Calculated properties

α-Zr (space group P63/mmc), (0001) surface, 10.2 Å film by r2SCAN (remark: doubtful: it includes the strain energy of another functional's geometry) → γ_surf 1.8 J/m^2 [lab value: Zr (α (hcp), P63/mmc): mean surface energy 1.9 J/m²]
PtCu5 (space group C2/m), (100) face, 12.9 Å thick layer by PBEsol (remark: doubtful: it includes the strain energy of another functional's geometry) → γ_surf 1.6 J/m^2
γ-titanium aluminide (space group P4/mmm), (110) face, 12.0 Å thick layer by LDA (remark: doubtful: it includes the strain energy of another functional's geometry) → γ_surf 1.9 J/m^2
TaAsP (space group C2/m), (100) face, 11.9 Å thick layer by PBEsol → γ_surf 1.8 J/m^2
PdNiAl3 (space group P3m1), (11-20) face, 6.1 Å thick layer by PET-OMat-S (machine-learned potential) → γ_surf 1.4 J/m^2
zinc blende TlBi, (110) face, 4.8 Å thick layer by r2SCAN+SOC (remark: doubtful: it includes the strain energy of another functional's geometry) → γ_surf 0.2 J/m^2
Y2Si3N4O3 (space group P-421m), (100) surface, 7.6 Å film by MACE-MPA-0 (machine-learned potential) → γ_surf 2.2 J/m^2
PbMgSSe (space group R3m), (11-20) face, 8.0 Å thick layer by optB88-vdW (remark: doubtful: it includes the strain energy of another functional's geometry) → γ_surf 0.5 J/m^2
TiSi (titanium monosilicide) (space group Cmmm), (010) face, 10.5 Å thick layer by PBE → γ_surf 1.2 J/m^2
Ca2Bi (space group I4/mmm), (100) face, 12.1 Å thick layer by PET-OMat-S (machine-learned potential) → γ_surf 0.5 J/m^2
CsCl-type iron monoaluminide, (110) face, 10.2 Å thick layer by PBE → γ_surf 1.9 J/m^2
Zr2RuFeSe2 (space group R3m), (11-20) face, 6.3 Å thick layer by PET-OMat-S (machine-learned potential) → γ_surf 1.1 J/m^2